Within rev-vdW-DF2, NbCl5 adsorbed on bare W(110) (coverage 0.88 per nm², intact) (remark: at best metastable, as a reacted form is lower in r2SCAN+rVV10) is found to have a shortest bond from adsorbate Nb to surface W of 2.70 Å.